DFT results

When a sheet of Cd2I3Cl (space group R-3m) (1 layer) is calculated with HSE06@PBE, the calculated smallest direct gap is 3.131 eV. We ran HSE06 on the (110) facet of zinc-blende GaP (space group F-43m) (3.8 Å film) and found that its electron affinity is 3.49 eV. As measured, the (110) surface of GaP (F-43m) has an electron affinity of 3.45 eV (single crystal, (110) face, cleaved surface, approximate preliminary value, photoemission).